| Crystal | Symmetry | Case | observed | Functional | Theoretical energy gap [eV] |
|---|---|---|---|---|---|
| Cu4In2Al2S6TeSe | P1 | at 1 GPa | - | GLLB-SC | 1.94 |
| C₄H₁₀Se | P2₁, no. 4 | at 1 GPa | - | mTASK | 5.49 |
| Ti4N5 | I4/m | +1.8% shear strain between [110] and [001] | - | r2SCAN meta-GGA | 0.00 |
| aluminum antimonide | P6₃/mmc, no. 194 | - | AlSb (F-43m): band gap 1.58 eV (indirect) | vdW-DF2 | 0.00 |
| C₆N₆Se₃ | P2₁/m, no. 11 | - | - | rVV10 | 0.51 |
| ZrPt₆Ag | P4/mmm, no. 123 | biaxially strained by +2.4% in the (001) plane | - | HSE06 hybrid DFT | 0.00 |
| Hf₂ZrTiN₄ | C2/m, no. 12 | biaxially strained by +3% in the (100) plane | - | r2SCAN meta-GGA | 0.00 |
| Pd₃Al₂Sn₃ | R3̄m, no. 166 | at the lattice parameters of Pd₃In₂Sn₃ | - | r2SCAN meta-GGA | 0.00 |
| In₃GaAl₆As₆Sb₄ | C2, no. 5 | - | - | HSE06 hybrid DFT | 1.39 |
| Y₂CuAgSe₄ | Pm, no. 6 | biaxially strained by +1.2% in the (001) plane | - | HSE06 hybrid DFT | 2.21 |
| PdZrF6 | R-3 | at 3 GPa | - | LDA (VWN) | 0.00 |
| Pb2Ta2O7 | Fd-3m | on the lattice of Ca2Ta2O7 | - | HSE06 hybrid DFT | 2.33 |
| In₇NAs₃Sb₃ | R3m, no. 160 | - | - | HSE06 hybrid DFT | 0.00 |
| MgCdB₄ | Pmma, no. 51 | - | - | DFT (PBEsol) | 0.00 |
| Sc₆TeO₁₂ | R3̄, no. 148 | at 4 GPa | - | GW (G0W0 from PBE) | 5.95 |
| Mg₃Zn₃S₅Se | P1, no. 1 | ε_[100] = +2.4%, uniaxial | - | OFR2 | 2.60 |
| AuInO2 | R-3m | - | - | BLYP | 0.00 |
| PbTe2 | I4/mcm | - | - | DFT-LDA | 0.00 |
| ZrTi₄Se₁₀ | P3̄m1, no. 164 | at 1 GPa | - | HSE06+D3(BJ) | 0.00 |
| HfSn₂SSe₅ | P3m1, no. 156 | - | - | rev-vdW-DF2 | 0.44 |
| Hg₂SnGeSb₃P | P1, no. 1 | - | - | SCAN+rVV10 | 0.00 |
| Li₂Sn₂Te₃ | P2₁/c, no. 14 | - | - | HSE06 hybrid DFT | 0.00 |
| WIr₇ | Fm3̄m, no. 225 | - | - | optB88-vdW | 0.00 |
| GaAlSe₃ | Cmc2₁, no. 36 | - | - | DFT-LDA | 1.64 |
| Sr₂AuAsO₆ | C2/m, no. 12 | biaxially strained by +0.75% in the (010) plane | - | LMBJ | 2.62 |
| Co₂PtNi | Pmma, no. 51 | at 4 GPa | - | DFT (PBEsol) | 0.00 |
| Co2Ir3Al4 | Pmmm | - | - | DFT (PBEsol) | 0.00 |
| silver tetracyanoborate | P4̄3m, no. 215 | (001) biaxial strain, ε_∥ = +1.6%, ε_⊥ = 0 | - | HSE12 | 6.67 |
| tin(II) fluoride | P4/nmm, no. 129 | at the lattice parameters of PbF₂ | - | WC | 3.04 |
| Na₂CaGe | Fm3̄m, no. 225 | - | - | HSEsol | 0.33 |
| CsCoS₂ | R3m, no. 160 | - | - | r2SCAN meta-GGA | 1.26 |
| Ga₂AsSb | P3m1, no. 156 | - | GaAs0.5Sb0.5 (alloy, F-43m): band gap 0.81 eV | HISS | 0.31 |